Simulation summary

According to LDA, a bilayer of HfSSe (S-Hf-Se from the bottom) on SnS2 in AbC CaB stacking (sites lettered from the bottom, anions in capitals, strained to a common lattice) (remark: not checked against measurements) has a ΔE_stack vs. AbC AbC of 71.71 meV per unit cell, a van der Waals gap (distance between facing atomic planes) of 3.482 Å and an electrostatic potential jump from the vacuum below to the vacuum above of -164.5 mV.
According to RPBE//r2SCAN+rVV10, the reaction GeH4(g) + NH2* → NH(GeH3)* + H2(g) (exchange with a surface group; the two bonds swap partners) at a surface Ga atom on otherwise clean GaN(101̄0) surface (co-adsorbed H on an adjacent N, slab supercell with 1.32 nm² surface area per side) (remark: not checked against measurements) has an Ea from an intermediate of 0.95 eV, a saddle-point energy relative to the separated reactants of 0.61 eV and a backward barrier from an intermediate of 0.71 eV.
According to r2SCAN+rVV10, WCl₅ adsorbed on monolayer WS₂ (freestanding) (adsorbed as the whole molecule, 0.72 per square nanometre) (remark: not checked against measurements) has a ΔE_ads (negative means binding) of -0.47 eV.
According to RPBE//r2SCAN+rVV10, the etch reaction AlF3(s) + DME(g) → AlF3(DME)(g) (DME = 1,2-dimethoxyethane) of bulk solid AlF₃ (R-3c) (remark: only r2SCAN+rVV10 has a lab check's verdict) has an energy of the overall reaction per atom removed of 0.91 eV.
According to r2SCAN ΔSCF on r2SCAN+rVV10 geometries, a C atom (bonded to 2 H and C, and to N of the surface) of intact adsorbed C2H4 on β-Si₃N₄ (0001) surface without adsorbates (θ = 0.67 nm⁻²) (remark: its lab check passed, but had no case like this; the surface is metastable, as it has a lower form) has a C 1s core-level binding energy (CLBE, from the surface's pre-adsorption vacuum level, aligned to one measured peak) of 291.43 eV.
At the HSE06 on r2SCAN+rVV10 geometries level, Tb-doped m-HfO₂ (P21/c), 6.25 cat% Tb, with 1.56% compensating O vacancies (fully relaxed Hf₃₀Tb₂O₆₃ supercell, one special quasi-random structure) (remark: not checked against measurements; 4f levels left out) shows a HOMO energy relative to the polar Pca2_1 phase, anion-aligned of 0.05 eV and a conduction band minimum relative to that of the polar Pca21 phase (aligned at the anions) of 0.55 eV.
According to HSE06, the Mg-C pair (Mg_Al–C_Al) in α-Al₂O₃ (R3̄c) (charge -1, spin 1/2, about C1 symmetry, nucleus: C with 3 O at 1.37 to 1.41 Å, part of the defect and with the most spin) has a ¹³C isotropic hyperfine parameter a_iso of 529 MHz, a dipolar part of the ¹³C hyperfine interaction, (A∥ − A_iso)/2 of 82.1 MHz, an integrated spin magnetization in the atom's Voronoi volume of 0.710 electrons, a net s-electron spin within the atom's projector augmented-wave sphere of 0.082 electrons and a p contribution to the site's PAW-sphere spin magnetisation of 0.411 electrons.
According to r²SCAN, Ag substituting for Al at the Σ5 (310)[001] symmetric tilt grain boundary in L1_2-Al₃Sc (solute on the Al site 0.4 Å away from the interface plane, boundary area of 1.06 nm² per solute atom) (remark: not checked against measurements) has a segregation energy E_seg (zero: solute substituting in bulk Al₃Sc, negative: bound) of -0.24 eV.
According to harmonic transition-state theory on r2SCAN+rVV10//rev-vdW-DF2, the reaction Ru(EtCp)(dmpd)* + O* → Ru(CH3C(CH2)CHC(CH2)CH2)(EtCp)* + OH* on Ru(10-15) (dmpd: 2,4-dimethylpentadienyl) (remark: the same calculation in rev-vdW-DF2 missed its lab check on barriers; the barrier may be far too high, as the path may not begin at the reactant's lowest pose) has a lg(kf/s⁻¹) at 200 °C, site-normalised, unit coverages of -4.8, a lg(kf/s⁻¹) at 300 °C, site-normalised, unit coverages of -2.0 and a lg(kf/s⁻¹) at 400 °C, site-normalised, unit coverages of 0.1.
At the LDA on r2SCAN+rVV10 geometries level, a free-standing (101) film of 8 cation layers cut from polar orthorhombic (Pca21) Hf0.5Zr0.5O2 (polar axis c, Hf and Zr in alternate planes, at -3% biaxial strain, bare) (remark: not checked against measurements; includes the effect of the field from its faces' net charge; it may have no barrier to the lower form; only metastable) shows a slab excess energy over the equally strained bulk, divided by the combined area of both faces of 2.186 J m-2 and a formation energy from unstrained monoclinic (P21/c) bulk of 668.7 meV per cation.
According to HSE06, the Mg-La pair (Mg_Hf–La_Hf) in ferroelectric orthorhombic HfO₂ (charge 0, spin 1/2, about C1 symmetry, nucleus: La with 8 O at 2.19 to 2.99 Å, part of the defect, 4.04 Å from the atom with the most spin) (remark: the electron may be partly the host's own; the isotropic part lacks core polarization) has a ¹³⁹La isotropic hyperfine coupling constant of 0.48 MHz and a lanthanum-139 axial hyperfine parameter b (with A∥ = a + 2b) of 1.21 MHz.
At the LAK on r2SCAN geometries level, an O atom (bonded to 2 In and 1 Ga; to 3 In and 1 Ga without the defect; 2.95 Å from the defect) at interstitial H (charge +1; as a hydroxyl; nearest metals Ga at 2.4 Å, Ga at 2.5 Å, In at 2.7 Å, Ga at 2.9 Å and Ga at 3.0 Å) in amorphous In-Ga-Zn oxide (In:Ga:Zn = 2:3:1) (remark: such values missed their lab check; a learned potential made the glass) shows a NQCC C_Q for ¹⁷O of 3.07 MHz.
According to ωB97X-D3(BJ), the post-reactive complex for GaH(C₂H₅)₂ + AlH₃ → GaH₂(C₂H₅) + AlH₂(C₂H₅) (ligand exchange, gas phase) (calculated as a singlet) has a gallium–carbon distance for the bond that the reaction cleaves of 3.88 Å, a Mayer bond index of the Ga-C bond that the reaction cleaves of 0.00, an aluminum–hydrogen distance for the bond that the reaction cleaves of 1.75 Å, a Mayer bond index of the Al-H bond that the reaction cleaves of 0.49, a distance between the Ga and H atoms that become bonded in the reaction of 1.75 Å and a Mayer bond order of the new Ga–H bond made by the reaction of 0.45.
According to optB88-vdW//rev-vdW-DF2, the reaction ScCp2Cl* → Sc(cyclo[CCHCHCHCH])CpCl* + H* on Sc/Si-terminated ScSi(010) (axes c < a < b) (remark: this method puts whole depositions too far uphill) has a reaction energy relative to isolated adsorbed species, without coadsorbate interactions of -0.59 eV.
According to ωB97M-V//ωB97X-D3(BJ), the O-atom transfer IrCl(CO)₃(g) + N₂O(g) → IrOCl(CO)₃(g) + N₂(g) (remark: this method missed its lab check on activation energies; part of the path wasn't followed, so the barrier may be higher; a far lower saddle may exist) has an enthalpy of the singlet transition state relative to the separated reactants at 298 K of 192.2 kJ/mol.
At the rev-vdW-DF2 level, the decomposition of AlH(CH₃)₂* to AlH(CH₃)* + CH₃* on the (110) face of IrAl terminated by both aluminum and iridium and carrying 3.9 Al adatoms per square nanometer (supercell area of 1.02 nm²) (remark: this method missed its lab check on clean surfaces' barriers; an adsorbed state may be short-lived; the saddle is mainly another motion than the bond's breaking) shows an Ea of the reverse step, with the products adsorbed apart as the reference of 1.87 eV.
At the PBEsol on HSE06 geometries level, a vanadium substitutional on Y in cubic Y₂O₃ (Ia3̄) (charge -1, spin 3/2, on the Y site with 6 O at a mean 2.28 Å, about S6 symmetry, nucleus: Y with 6 O at 2.23 to 2.33 Å, 3.45 Å from the atom with the most spin, mean of 6 alike) shows an integrated spin magnetization in the atom's Voronoi volume of 0.005 electrons.
At the PBEsol on rescaled r2SCAN geometries level, an interstitial C atom in V₂N (P3̄1m) (minimum-energy position, for CH₄ decomposing to dissolved C and free H₂) (remark: not checked against measurements; the lowest interstitial has a host atom off its site, which may take a high barrier to reach; in the undisturbed crystal it would dissolve less, bind to vacancies more strongly and perhaps move faster) shows a dissolution energy neglecting zero-point vibrations of 1.20 eV and an energy of dissolution (r2SCAN ZPVE included) of 0.67 eV.
At the DD-RSH-CAM level, Nb on Ga's site in zinc-blende GaP (F-43m) (remark: less sure for a partly filled d or f shell) shows a (+/0) thermodynamic transition level above the valence band edge of 0.57 eV, a donor ionization energy (+/0) of 1.74 eV, an acceptor ionization energy (0/-) of 2.17 eV and a (0/-) thermodynamic transition level below the conduction band edge of 0.15 eV.
At the HSE06 level, an As atom (bonded to 1 F at 1.89 Å, 1 Ga at 2.41 Å and 1 In at 2.65 Å; bonded to the added F; 0.7 Å into the In0.5Ga0.5As from the interface) at an As dangling bond (backed by two Ga and one In) with added F (charge 0; 0.9 Å into the In0.5Ga0.5As from the interface) in a stack of Al₂O₃-covered In₀.₅Ga₀.₅As(110) (remark: one small model of the interface; the alloy is an ordered stand-in) shows an IAO-derived net atomic charge q(As) in the ground state of 0.32 e.
At the PBEsol ΔSCF on HSE06 geometries level, an O atom (bonded to 2 Si at 1.60 to 1.66 Å with an angle of 134°; 3.4 Å from the defect's centre; 1.5 Å into the amorphous SiO2 from the interface) at a Ge dangling bond (backed by two Ge and one Si) (charge -1; 0.3 Å into the Si0.25Ge0.75 from the interface) in a stack of SiO2 on relaxed Si0.25Ge0.75(001) (remark: atoms' shifts narrowly missed their lab check; one small model of the interface; the alloy is an ordered stand-in) shows an O 1s binding energy shift relative to the average inside the defect-free amorphous SiO₂ of -1.43 eV, an oxygen 1s chemical shift excluding final-state screening, referred to the average photoemission line inside the amorphous SiO₂ film without the defect of -0.69 eV and a ΔBE(O 1s), final-state component, w.r.t. avg. BE inside defect-free a-SiO₂ of -0.74 eV.
At the HSE06 level, the Ni-Zn pair (Niᵢ–Zn_Si) in Si-I (charge 0, spin 1, about C3v symmetry, nucleus: Si with 4 Si at 2.36 Å, 5.99 Å from the atom with the most spin, mean of 6 alike) (remark: the ground state is unsure; the isotropic part lacks core polarization) shows a weakest principal silicon-29 hyperfine coupling of -5.30 MHz, a middle principal silicon-29 HFC value by magnitude of -5.50 MHz and a ²⁹Si HF tensor principal value Aii (largest in magnitude) of -9.37 MHz.
At the DD-PBE0 level, O interstitial in low-density amorphous InGaZnO₄ (4.75 g/cm³) (site that relaxes to a peroxide ion in charge state 0, with one O bonded to Zn at 1.96 Å and Ga at 2.13 Å and the second O to Zn at 2.02 Å and In at 2.16 Å) (remark: a learned potential made the glass; not checked against measurements, and a related check on crystals missed; a single hole may be bound too weakly; one site in one model; a lower form of another sort isn't counted) shows a (-/2-) thermodynamic transition level below the conduction band edge of 2.17 eV and a (-/2-) thermodynamic transition level above the valence band edge of 2.08 eV.
At the r2SCAN+rVV10//rev-vdW-DF2 level, the reaction MoH2Cp2* → MoH2(Cp)* + (Cp)* on Mo/Si-terminated tetragonal MoSi2(110) (remark: the same calculation in rev-vdW-DF2 missed its lab check) shows an Ea from the adsorbed reactant of 0.33 eV and an ETS − E(gas-phase reactant) of -2.51 eV.